At the DFT-PBEsol level, CsBiF4 (R-3m) (at a pressure of 6 GPa) shows a mh* (harmonic average over directions) of 1.618 mₑ.

According to PET-OMat-S (machine-learned potential), zinc selenide (+1% equibiaxial strain in (001), other strain components zero) has an E(ε) − E(0) of 1.795 meV atom⁻¹ and a mean in-plane stress σ∥ (positive = tensile) of 1.186 GPa.

According to LAK, rock-salt PbSe (Fm-3m) (remark: doubtful: it includes the strain energy of another functional's geometry) has a relative energy vs. the Cmcm polymorph of -47.44 meV atom⁻¹.

According to DFT-PBE, CrFeO3 (R-3) (+1.2% [0001] uniaxial strain) has a maximum spin magnetic moment on a single atom of 3.761 μB, an E(ε) − E(0) of 0.745 meV atom⁻¹ and a tension-positive uniaxial stress of 2.186 GPa.